- ordered Hf0.5Zr0.5O2 [Pc], gallium–carbon complex (GaHf–CO), polar orthorhombic phase, Hf and Zr in alternate (001) planes, charge +3, on the O site with 2 Zr at 2.04 to 2.16 Å and 1 Hf at 2.13 Å, atom: Ga with 4 O at 1.83 to 2.16 Å and 1 C at 1.94 Å, part of the defect: r2SCAN QTAIM atomic charge of Ga in the ground state 1.78 e
- MoCl5 adsorbed on amorphous HfO2 with 6.7 F per nm², coverage 0.84 per nm², intact: r2SCAN+rVV10 (remark: partly dissociated, with a bond stretched by over 18%; one small patch, and a learned potential made the glass; the surface is metastable, as it has a lower form; a bond of the surface opens) Bader charge on the adsorbate (net, positive for electron loss) -0.52 e, VL shift upon adsorption 0.78 eV, absolute Hirshfeld spin moment of the adsorbate 1.05 μB
- α-cristobalite SiO2(101) surface with 4.9 single silanol groups/nm², reaction Zn-O-H* + SiH(NMe2)3 → Zn-O-SiH(NMe2)2* + HNMe2 (next cycle's ligand exchange; following O-H* + ZnMe2 → O-ZnMe* + CH4 and then O-ZnMe* + H2O → O-Zn(OH)* + CH4; the grafted Zn is bonded to one O and one OH of the surface), simulation cell of area 1.63 nm²: HSE06-D3(BJ)//r2SCAN+rVV10 with a ωB97M-V cluster correction (remark: not checked against measurements; the by-product is still bonded; the reference surface relaxed to a lower form) ΔE (separated reactants → adsorbed products, before desorption) -0.76 eV, desorption energy of the gaseous byproduct 0.05 eV
- hydroxylated α-Al2O3(0001), with 15.3 bridging OH per nm², C atom (bonded to 3 H and O; one of 4 alike) of intact adsorbed Zr(OMe)4, coverage 0.73 per nm²: HSE06 ΔSCF on r2SCAN+rVV10 geometries (remark: not checked against measurements) core-level C 1s binding-energy shift (relative to C bonded to 3 H and O in gaseous Zr(OMe)4) -1.82 eV
- hexagonal Co (cobalt metal) [P63/mmc], (0001) cleavage with Ca replacing Co atoms at the fracture plane, Ca areal density 4.78 nm⁻², i.e. 1 per 4 in-plane primitive cells, uncharged cell, interlayer spacing 1.98 Å at the cut: RPBE on rescaled PBEsol geometries (remark: not checked against measurements) relaxed cleavage energy (sum over both faces) 1.104 J/m^2
- cleavage of the Ta–O bond by aqueous F⁻ in the TaO(OH)2-OTaO(OH)2 cluster model of Ta2O5, 1 M etchant, no further explicit water, pathway beginning with the metal binding the incoming group: LC-ωPBE-D3(BJ)/SMD//B3LYP-D4 (remark: this method missed its lab check; includes the metal's uptake of water; the metal may hold too few waters; with so few waters the separated reactants lie too high, so the etchant seems too reactive; forms with a further bridge, which can be much lower, were left out) free energy of the pre-reaction complex with respect to the isolated reactants at 25 °C -47.1 kJ mol⁻¹, Gibbs free energy of the first transition state (Ta-F bond formation) relative to the separated reactants at 25 °C -33.8 kJ mol⁻¹, ΔG(INT) relative to isolated reactants (bond unbroken, new metal-bound group other than H₂O, T = 25 °C) -113.8 kJ mol⁻¹, ΔG(isolated reactants → transition state 2) for cleavage of the Ta–O bond at 25 °C -30.7 kJ mol⁻¹, product-complex free energy at 25 °C, referenced to the free reactants -32.9 kJ mol⁻¹
- am-In2O3, In atom (bonded to 6 O at 2.05 to 2.39 Å), quenched structure 6, no defects: HSE06 on r2SCAN geometries (remark: such values missed their lab check, which had only other elements; a learned potential made the glass) ¹¹⁵In nuclear quadrupole coupling constant (C_Q) -281 MHz
- 4H-carborundum [P63mc], chlorine–boron complex (ClC–BC), 4H polytype, charge -1, spin 1/2, on the hexagonal site of C and the quasi-cubic site of C, about C1 symmetry, nucleus: Si with 4 C at 1.89 to 1.90 Å and 1 Si at 2.64 Å, 2.64 Å from the atom with the most spin: r2SCAN on HSE06 geometries Voronoi spin population of the atom 0.057 electrons
- elementary step H2* → 2H* on Ru(10-15) in the presence of 2.4 acac* per nm², 1.69 nm² cell, acac: acetylacetonate: harmonic transition-state theory on r2SCAN+rVV10//rev-vdW-DF2 (remark: the same calculation in rev-vdW-DF2 missed its lab check on clean surfaces' barriers) log10 of the backward rate constant in site⁻¹ s⁻¹ at 300 °C and unit coverages 8.0, log10(sr) at 300 °C, with sr the reactive sticking coefficient without blocking by the layer 0.0
- hydrogenated amorphous silicon, with 10% H (modelled as H12Si108), reaction Si-Si + H2S → Si-SH + H-Si of one molecule with one Si-Si bond, at one 2.45 Å bond picked for a low product, with the attacked Si bonded to 1 H and 3 Si, and the leaving Si to 4 Si at angles of 109°, 119° and 122° to the bond, at the transition state: r2SCAN+rVV10 (remark: a learned potential made the glass; other bonds change too) ν_imag (rest of the glass frozen) 1088 cm⁻¹, Si–Si distance between the attacked center and the leaving atom 2.63 Å, internuclear distance r between the attacked silicon and the sulfur of the attacking molecule 2.50 Å, distance d(S–H) between the molecule's S and the H being transferred 1.70 Å, leaving Si–transferred H separation 2.04 Å
- amorphous mixed oxide of indium, gallium and zinc in the atomic proportions 10:1:1, O atom (bonded to 2 In and 1 Ga; 2.85 Å from the defect) at an O vacancy holding one H (charge +1; as H on metal; the missing O was bonded to 3 In and 1 Ga; nearest metals Ga at 1.9 Å, In at 2.3 Å, In at 2.5 Å, In at 2.8 Å and In at 3.5 Å): r2SCAN (remark: not checked against measurements; a learned potential made the glass; without the cell's charged background, about 0.2 eV higher per unit of positive charge; with the core hole its sign may differ) O 1s BE shift (initial state only) vs. mean O BE of the defect-free film 0.31 eV, defect-induced initial-state shift in the O 1s binding energy of the same atom 0.02 eV
- PH3 adsorbed on OH-terminated Si(111), with one OH on each top Si atom, intact molecule, surface coverage 0.87 nm^-2: r2SCAN+rVV10 (remark: an idealized termination) surface distortion energy 0.07 eV, ΔE_def of the adsorbate 0.01 eV, interaction term of the adsorption energy, with adsorbate and surface in their deformed geometries -0.38 eV, ΔEc,nl on adsorption (nonlocal dispersion term) -0.13 eV, ΔE_ZPE on adsorption 0.06 eV, maximum harmonic frequency of the adsorbate 2463 cm⁻¹
- bare Al(111), ordered monolayer of the phosphonic acid C18H39O3P (R-PO(OH)2 → RPO3* + H2, R = octadecyl), 4.15 molecules per nm², 2 per cell: rev-vdW-DF2 (remark: not checked against measurements) substrate workfunction (WF) before SAM deposition 4.25 eV
- amorphous In-Ga-O with In:Ga = 2:1, O atom (of a hydroxyl; neighbours In at 2.09 Å (which has 5 O), In at 2.14 Å (6 O), In at 2.55 Å (6 O); H at 0.992 Å; 0.99 Å from the defect) at interstitial H (charge +1; as a hydroxyl; nearest metals In at 2.5 Å, In at 2.5 Å, In at 2.8 Å, In at 3.0 Å and In at 3.1 Å): HSE06 ΔSCF on r2SCAN geometries (remark: a learned potential made the glass; without the cell's charged background, about 0.2 eV higher per unit of positive charge) EB(O 1s) − ⟨EB(O 1s, defect-free film)⟩ 1.59 eV
- wurtzite GaN [P63mc], F on N's site next to F on N's site, charge +1, spin 1/2, about C1 symmetry, nucleus: Ga with 1 F at 1.88 Å, 2 N at 1.92 to 1.93 Å and 1 Ga at 2.51 Å, 3.19 Å from the atom with the most spin: DD-PBE0 on HSE06 geometries (remark: this charge is never the stable one) nuclear quadrupole coupling constant (NQCC) of gallium-69 47.8 MHz, Voronoi spin population of the atom 0.159 electrons
- Mg-substituted wurtzite ZnS (33.3% cation-site substitution), fully relaxed, one Zn32Mg16S48 SQS, uniform switching through the layered hexagonal (P6_3/mmc) structure: PBEsol (remark: not checked against measurements) ferroelectric switching barrier 235.3 meV per formula unit, energy of the switched state relative to the initial state, with the dopant sites unchanged 0.1 meV per formula unit
- the reaction Rh(CO)2* → Rh(CO)* + CO* on Al/Rh-terminated RhAl(110) precovered with 11.9 Al per nm², 1.01 nm² cell: rev-vdW-DF2 (remark: this method missed its lab check on clean surfaces' barriers; the barrier may be too high, as the path starts above the reactants' lowest state) transition-state energy relative to the adsorbed reactant 0.61 eV, ΔEa,app (covered − clean), with gas-phase reference states -0.25 eV
- bare RuO2(110), ordered monolayer of the thiol C12H26S (R-SH → RS* + H*, R = dodecyl, H* on a surface anion), 3.4 molecules per nm², 2 per cell: rev-vdW-DF2 (remark: this kind of calculation missed its lab check; r2SCAN+rVV10's magnetism here may be an artefact; such tilts were far too large; without spin, though the layer may be magnetic) average inclination of the tails to the substrate normal 52.5 degrees
- monoclinic gallia, carbon at the oxygen position (CO), O site of threefold coordination with two tetrahedrally coordinated Ga neighbors, -1 charge state, 1 unpaired e⁻, without free-carrier scattering, defect density 1×10^20 cm^-3: r2SCAN + T-matrix and Boltzmann transport (remark: this method missed its lab check on dopants that give free carriers; the defect's scattering is probably a little low; leaves out scattering by the defect's spin or reorientation) mean phonon-defect scattering rate τ⁻¹ at a frequency of 1.5 THz 0.33 ns⁻¹, mean phonon-defect scattering rate τ⁻¹ at a frequency of 2 THz 1.4 ns⁻¹, mean phonon-defect scattering rate τ⁻¹ at a frequency of 3 THz 12 ns⁻¹, mean phonon-defect scattering rate τ⁻¹ at a frequency of 4 THz 38 ns⁻¹, mean phonon-defect scattering rate τ⁻¹ at a frequency of 6 THz 37 ns⁻¹
- saturated AlN(10-10) with one Al–NH2 bond per topmost Al and one N–H bond per topmost N, band of the rock of NH2 bonded to Hf (mixed with the antisymmetric Hf-N stretch of NH2 bonded to Hf; the higher in wavenumber of 2 such; one mode per cell) at the reacting site before the step N-H* + N-Hf(NH2)3* → (N)2Hf(NH2)2* + NH3 (earlier: HfCl4 binds at N-H and loses Cl as HCl, then NH3 replaces the grafted group's Cl with NH2, releasing HCl (three times)), simulation cell of 0.9 nm²: r2SCAN+rVV10 harmonic wavenumber 609 cm⁻¹
- the aqueous cleavage of the Si-Si bond of Si(SiH3)2F-SiH3 (a cluster model of silicon) by acid hydrolysis with H3O⁺, 3 further explicit waters, etchant at 1 mol/L, associative path: B3LYP-D4/C-PCM (remark: this method missed its lab check; probably too high, as the hydronium must stay beside the bond) increase in Gibbs energy at 25 °C across the pair of points setting the barrier in ωB97M-V 183.8 kJ mol⁻¹
- MgZnSe2 [P-4m2], interstitial Si, an ordered alloy: DD-RSH-CAM (remark: a lower state may be missing; the guest may have taken a host atom's site; a further charge may be stable; this method missed its lab check) maximum stable charge state, q_max 4 e
- a free-standing (100) film of 6 cation layers cut from body-centred tetragonal (P42/mnm) ZnO, indexed on a 5.5 × 5.5 × 3.3 Å cell, 2×1 cell, with 4 H2O taken up on each face per 36 Å² cell: PBEsol on r2SCAN+rVV10 geometries (remark: not checked against measurements) relative energy (bulk P63mc wurtzite plus free H2O at 0 K set to zero) -135.6 meV per cation, energy of the crystal that it was cut from relative to the bulk wurtzite (P63mc) phase 61.9 meV per cation
- interstitial O near the a-SiO2/a-InGaZnO4 interface (model 2), depth of 5.2 Å in amorphous InGaZnO4 from interface 2, 1 O neighbor(s) in charge state +2, 1 Si and 2 Zn neighbor(s) in charge state -2: HSE06 (remark: one site in one model; the defect moves or rebonds away from this site; its depth differs with its charge; this method missed its lab check; includes rebonding) mass-weighted displacement ΔQ between charge states 0 and -2 27.1 amu^½ Å